Calculations on the (001) surface plane of N₂NiY₂ (I4/mmm, no. 139) (11.9 Å film) with LDA (remark: doubtful: it includes the strain energy of another functional's geometry) yield a surface energy σ of 1.99 J/m².

Calculations on the (010) surface plane of BPd₂ (Pnnm, no. 58) (12.7 Å film) with r²SCAN yield a surface energy σ of 1.71 J/m².

Calculations on the (112̄0) surface plane of Cl₆LiRbSn (P312, no. 149) (13.0 Å film) with r²SCAN yield a surface energy σ of 0.26 J/m².

With PBEsol, we obtain for the (010) surface plane of CrF₄Na₂ (P2₁/c, no. 14) (18.7 Å film) a surface energy σ of 0.39 J/m².

Calculations on the (100) surface plane of AlCaGaZn₂ (I4̄m2, no. 119) (8.1 Å film) with PBEsol yield a surface energy σ of 1.09 J/m².

With AM05, we obtain for the (110) surface plane of Fe₃LaTa₂ (P4/mmm, no. 123) (6.4 Å film) (remark: doubtful: it includes the strain energy of another functional's geometry) a surface energy σ of 2.21 J/m².

Calculations on the (112̄0) surface plane of BaMgPdSr (R3m, no. 160) (4.6 Å film) with MACE-MPA-0 (machine-learned potential) yield a surface energy σ of 0.34 J/m².

Calculations on the (010) surface plane of Au₂Bi₂Sn (P2₁/m, no. 11) (6.5 Å film) with PBEsol yield a surface energy σ of 0.47 J/m².

Calculations on the (110) surface plane of SnZr₈ (I4/mmm, no. 139) (20.4 Å film) with HISS (remark: doubtful: it includes the strain energy of another functional's geometry) yield a surface energy σ of 1.87 J/m².

Calculations on the (010) surface plane of Br₅ClLa₄ (C2/m, no. 12) (4.0 Å film) with r²SCAN yield a surface energy σ of 0.48 J/m².

Calculations on the (001) surface plane of perovskite LaO₃Y (8.8 Å film) with r2SCAN+D3(BJ)-ATM yield a surface energy σ of 1.37 J/m².

With r²SCAN, we obtain for the (110) surface of CaSc4Zn5 (P4/mmm) (7.1 Å film) a surface energy σ of 1.25 J/m².

Calculations on the (010) surface plane of CoPd₂ (Immm, no. 71) (9.2 Å film) with PBEsol yield a surface energy σ of 2.20 J/m².

Calculations on the (010) surface of Cu5P2 (Ibam) (11.1 Å film) with PBEsol yield a surface energy σ of 1.06 J/m².

Calculations on the (0001) surface plane of Hf₆In₂N (P3̄m1, no. 164) (10.2 Å film) with r2SCAN+SOC yield a surface energy σ of 1.88 J/m².

With PBEsol, we obtain for the (112̄0) surface plane of CrKS₂ (P3̄m1, no. 164) (3.6 Å film) a surface energy σ of 0.46 J/m².

With MACE-MPA-0 (machine-learned potential), we obtain for the (101̄0) surface plane of Al₃AuLa₃Si₂ (P6̄2m, no. 189) (6.2 Å film) a surface energy σ of 0.93 J/m².

Calculations on the (11-20) surface of LiAgC2 (P-6m2) (5.6 Å film) with optB88-vdW (remark: doubtful: it includes the strain energy of another functional's geometry) yield a surface energy σ of 0.43 J/m².

Calculations on the (001) surface plane of FeSi₂ (P4/mmm, no. 123) (5.1 Å film) with HSE06 (remark: doubtful: it includes the strain energy of another functional's geometry) yield a surface energy σ of 2.46 J/m².

With LDA, we obtain for the (010) surface plane of AsGa₃In₂Sb₄ (Imm2, no. 44) (8.8 Å film) (remark: doubtful: it includes the strain energy of another functional's geometry) a surface energy σ of 0.62 J/m².

With r²SCAN, we obtain for the (11-20) surface of Pt2Sn3 (R-3c) (10.2 Å film) a surface energy σ of 0.99 J/m².

With HSEsol, we obtain for the (001) surface plane of BrIPb (Pnma, no. 62) (10.6 Å film) (remark: doubtful: it includes the strain energy of another functional's geometry) a surface energy σ of 0.23 J/m².

With LDA, we obtain for the (10-10) surface of LaAgAl4Ge2 (R-3m) (4.9 Å film) (remark: doubtful: it includes the strain energy of another functional's geometry) a surface energy σ of 1.25 J/m².

Calculations on the (110) surface plane of Sc₇Y₃ (C2/m, no. 12) (9.0 Å film) with LDA (remark: doubtful: it includes the strain energy of another functional's geometry) yield a surface energy σ of 1.29 J/m².